Crystal  Symmetry  Case  Functional  Remark  Result
bulk CuCl2  C2/m  etch reaction CuCl2(s) + CO(g) → CuCl2(CO)(g)  rev-vdW-DF2//r2SCAN+rVV10  only r2SCAN+rVV10 has a lab check's verdict  overall reaction energy per atom removed 0.93 eV
non-resonant production of the fragment ion pair Co⁺ + OAc⁻ by electron impact on gaseous Co(OAc)  -  -  r2SCAN-D4//ωB97X-D3(BJ)  not checked against measurements  thermochemical threshold energy at 0 K 8.64 eV
TiN(100) (clean surface)  -  reaction [CH3O]* + Ru(PhEt)(Et-chd) → [CH3O]Ru(PhEt)* + Et-chd (Ru(PhEt)(Et-chd) = (1-ethyl-1,4-cyclohexadiene)(ethylbenzene)ruthenium) at a full inhibitor layer of trimethoxy(propyl)silane (bound by Si(nPr)(OMe)3 → SiC5H13O2* + CH3O*; 1.7 per nm²), 1.78 nm² cell  optB88-vdW//r2SCAN+rVV10  not checked against measurements; a spectator ligand has slipped on or left its metal; from a constrained structure, not a true saddle; its electronic state is in doubt  activation barrier (from the adsorbed state) 2.42 eV
surface step CH3C(O)CHO* + O* → CH3C(O)CO* + OH* on the (111) face of copper  -  -  harmonic transition-state theory on RPBE//rev-vdW-DF2  -  log10 of the forward rate constant in s⁻¹ (200 °C, per site at unit coverages) 5.3; log10 of the forward rate constant in s⁻¹ (300 °C, per site at unit coverages) 6.9; log10 of the forward rate constant in s⁻¹ (400 °C, per site at unit coverages) 8.0; log10 of the backward rate constant in s⁻¹ (300 °C, per site at unit coverages) 3.4
reaction SiHBr* → SiH* + Br* on Si-terminated ZrSi2(021) (axes c < a < b)  -  -  harmonic transition-state theory on rev-vdW-DF2  this method missed its lab check on barriers  log10 of the forward rate constant in s⁻¹ (200 °C) 10.3; log10 of the forward rate constant in s⁻¹ (300 °C) 10.6; log10 of the forward rate constant in s⁻¹ (400 °C) 10.9; log10 of the backward rate constant in s⁻¹ (300 °C, per site at unit coverages) 3.1
Si0.5Ge0.5(100)(2×1) surface with one hydrogen atom bonded to each end of every dimer  -  surface Ge atom (bonded to H and 2 Ge, and to Hf of the adsorbate; 0.2 Å above the adsorbate-free surface's top heavy atom) beside reacted Hf(OMe)4 (inserted into a surface Ge-Si bond), coverage 0.82 per nm²  r2SCAN+rVV10  one random arrangement of the alloy; other products may be lower  bond length Ge-H 1.56 Å; bond length Ge-Ge 2.44 Å; bond length Ge-Hf (to the adsorbate) 2.79 Å
substitutional antimony impurity on a host site 3.9 Å below the stepped (10-15) face of ruthenium  -  -  r2SCAN+rVV10 on rescaled rev-vdW-DF2 geometries  the same calculation in rev-vdW-DF2 missed its lab check on pure metals  substitution energy (Sb taken from gaseous SbH3 minus 3/2 H2, Ru returned to solid Ru) -0.60 eV
an isolated pair of neutral Ne and Tc atoms  -  lowest electronic state found, positive if the Tc end is positive  scalar-relativistic r2SCAN  -  dipole moment (1.1 Å apart) -2.90 D; dipole moment (1.2 Å apart) -2.66 D; dipole moment (1.3 Å apart) -2.18 D; dipole moment (1.4 Å apart) -1.74 D; dipole moment (1.5 Å apart) -1.37 D; dipole moment (1.6 Å apart) -1.07 D
cassiterite (SnO2)  -  N-Nb pair (N_O–Nb_Sn), charge 0, atom: N with 1 Nb at 1.86 Å and 2 Sn at 2.08 to 2.11 Å, part of the defect  r2SCAN ΔSCF  such values missed their lab check  core-level N 1s binding-energy shift (relative to N on O's site at charge -1) 1.11 eV; initial-state part of the N 1s shift (relative to N on O's site at charge -1) 1.23 eV; final-state (screening) part of the N 1s shift (relative to N on O's site at charge -1) -0.12 eV
magnesium–strontium neutral-atom pair in isolation  -  lowest electronic state found, head-on collision, by centre-of-mass energy  scalar-relativistic CCSD(T)  not checked against measurements  distance of closest approach (at 1 eV) 2.850 Å; distance of closest approach (at 3 eV) 2.377 Å; distance of closest approach (at 100 eV) 0.997 Å; distance of closest approach (at 300 eV) 0.717 Å; distance of closest approach (at 1000 eV) 0.4928 Å; distance of closest approach (at 3000 eV) 0.3208 Å
gas-phase reaction InCl2(acac) → InCl2 + acac  -  acac: acetylacetonato  PBE0-D3(BJ)  not checked against measurements  bond dissociation enthalpy at 298 K 350.1 kJ/mol; reaction entropy at 298 K and 1 bar 209 J/(mol K)
β-Ga2O3  C2/m  oxygen monovacancy (V_O), threefold (two tetrahedral Ga neighbors) O site, charge +2, no free-carrier scattering, averaged over directions  PBEsol (partly with r2SCAN force constants) + T-matrix and Boltzmann transport  the same calculation in r2SCAN missed its lab check on dopants that give free carriers; the defect's scattering is probably a little low; a lower structure may have been missed; this charge state may not be the stable one  threshold defect concentration (lowering the lattice thermal conductivity at 300 K by 10%) 2.5e+19 cm⁻³; threshold defect concentration (lowering the lattice thermal conductivity at 300 K by 50%) 4.5e+20 cm⁻³